non-crystalline Ga-Zn oxide of metal composition Ga:Zn = 2:1, Ga atom (bonded to 4 O at 1.79 to 1.91 Å) (the higher in coupling of 2 such), quenched structure 7, no defects
functional: LAK on r2SCAN geometries
remark: such values missed their lab check; a learned potential made the glass
gallium-71 quadrupolar coupling C_Q: 19.3 MHz

Ga2O3 in the amorphous state, Ga atom (bonded to 4 O at 1.84 to 1.86 Å) (the lower in coupling of 2 such), quenched structure 8, no defects
functional: r2SCAN with semicore states
remark: such values missed their lab check; a learned potential made the glass
gallium-71 quadrupolar coupling C_Q: -23.3 MHz